crystal  symmetry  case  functional  remark  result
AlNb<sub>3</sub>C  Cmcm  point defect Cl<sub>i</sub>  r2SCAN meta-GGA  with one C atom pushed out of its site, with the framework broken  E<sub>b</sub> of one added Cl atom -3.46 eV
D022 titanium trialuminide  -  point defect Cl<sub>i</sub>  r2SCAN meta-GGA  -  E<sub>b</sub> of one added Cl atom -3.48 eV; volume change on inserting one Cl atom 26.3 Å3; net spin moment change of the simulation cell after inserting one chlorine atom 0.00 Bohr magnetons
Mo<sub>2</sub>Si  I4/mcm  point defect Cl<sub>i</sub>  r2SCAN meta-GGA  -  E<sub>b</sub> of one added Cl atom -4.57 eV; volume change on inserting one Cl atom 23.0 Å3; net spin moment change of the simulation cell after inserting one chlorine atom 0.00 Bohr magnetons
EuMgPd  Pnma  interstitial Cl  r2SCAN meta-GGA  -  E<sub>b</sub> of one added Cl atom 1.26 eV; volume change on inserting one Cl atom 30.5 Å3; net spin moment change of the simulation cell after inserting one chlorine atom 0.36 Bohr magnetons
Mg2ZnTe3  Cc  interstitial Cl  r2SCAN+rVV10  may include the filling of a band  E<sub>b</sub> of one added Cl atom 0.00 eV
tantalum tetratelluride  P4/ncc  point defect Cl<sub>i</sub>  r2SCAN+rVV10  -  E<sub>b</sub> of one added Cl atom 0.64 eV; volume change on inserting one Cl atom 12.7 Å3; net spin moment change of the simulation cell after inserting one chlorine atom 0.00 Bohr magnetons
MgSc<sub>2</sub>O  R-3m  point defect Cl<sub>i</sub>  r2SCAN meta-GGA  -  E<sub>b</sub> of one added Cl atom 1.47 eV; volume change on inserting one Cl atom 13.2 Å3; net spin moment change of the simulation cell after inserting one chlorine atom 0.00 Bohr magnetons
Fe<sub>7</sub>Mn<sub>2</sub>  P-3m1  point defect Cl<sub>i</sub>  r2SCAN meta-GGA  -  E<sub>b</sub> of one added Cl atom -2.48 eV; volume change on inserting one Cl atom 19.3 Å3; net spin moment change of the simulation cell after inserting one chlorine atom 1.18 Bohr magnetons
Zr<sub>8</sub>C<sub>4</sub>O  P-4m2  point defect Cl<sub>i</sub>  r2SCAN meta-GGA  -  E<sub>b</sub> of one added Cl atom 1.57 eV; volume change on inserting one Cl atom 9.8 Å3; net spin moment change of the simulation cell after inserting one chlorine atom 0.00 Bohr magnetons
TiGeSi  C2/c  point defect Cl<sub>i</sub>  r2SCAN meta-GGA  -  E<sub>b</sub> of one added Cl atom -3.91 eV; volume change on inserting one Cl atom 27.2 Å3; net spin moment change of the simulation cell after inserting one chlorine atom 0.00 Bohr magnetons
Mn<sub>4</sub>Si<sub>7</sub>  P-4c2  point defect Cl<sub>i</sub>  r2SCAN meta-GGA  with the framework broken  E<sub>b</sub> of one added Cl atom -5.89 eV
anticotunnite magnesium silicide  -  point defect Cl<sub>i</sub>  r2SCAN meta-GGA  with the framework broken  E<sub>b</sub> of one added Cl atom 1.05 eV
Nb<sub>3</sub>Te  Pm-3n  point defect Cl<sub>i</sub>  r2SCAN meta-GGA  -  E<sub>b</sub> of one added Cl atom -3.56 eV; volume change on inserting one Cl atom 31.9 Å3; net spin moment change of the simulation cell after inserting one chlorine atom 0.00 Bohr magnetons
Cu<sub>3</sub>Ni  Pm-3m  point defect Cl<sub>i</sub>  r2SCAN meta-GGA  -  E<sub>b</sub> of one added Cl atom -3.55 eV; volume change on inserting one Cl atom 24.8 Å3; net spin moment change of the simulation cell after inserting one chlorine atom 0.00 Bohr magnetons
Y2(CN2)3  C2/m  interstitial Cl  r2SCAN meta-GGA  may include the filling of a band  E<sub>b</sub> of one added Cl atom -0.95 eV
Ga<sub>4</sub>Mg<sub>8</sub>Sr  I4/mmm  point defect Cl<sub>i</sub>  r2SCAN meta-GGA  -  E<sub>b</sub> of one added Cl atom 1.87 eV; volume change on inserting one Cl atom 22.1 Å3; net spin moment change of the simulation cell after inserting one chlorine atom 0.00 Bohr magnetons
Ca2Nd2FeNb3O14  P2/c  interstitial Cl  r2SCAN+U  with the framework broken  E<sub>b</sub> of one added Cl atom -3.29 eV
TaHfC<sub>2</sub>  R-3m  point defect Cl<sub>i</sub>  r2SCAN meta-GGA  with one C atom pushed out of its site, with the framework broken  E<sub>b</sub> of one added Cl atom -6.42 eV
Ir<sub>2</sub>Fe  Immm  point defect Cl<sub>i</sub>  r2SCAN meta-GGA  -  E<sub>b</sub> of one added Cl atom -5.42 eV; volume change on inserting one Cl atom 21.2 Å3; net spin moment change of the simulation cell after inserting one chlorine atom 2.13 Bohr magnetons
V<sub>7</sub>Ta<sub>6</sub>  R-3m  point defect Cl<sub>i</sub>  r2SCAN meta-GGA  -  E<sub>b</sub> of one added Cl atom -1.67 eV; volume change on inserting one Cl atom 18.0 Å3; net spin moment change of the simulation cell after inserting one chlorine atom 0.00 Bohr magnetons
Fe<sub>2</sub>Sr<sub>2</sub>OSe<sub>2</sub>F<sub>2</sub>  I4/mmm  point defect Cl<sub>i</sub>  r2SCAN meta-GGA  with one F atom pushed out of its site, with the framework broken  E<sub>b</sub> of one added Cl atom -0.97 eV
WScN<sub>3</sub>  R3c  point defect Cl<sub>i</sub>  r2SCAN meta-GGA  may include the filling of a band, with the framework broken  E<sub>b</sub> of one added Cl atom -2.69 eV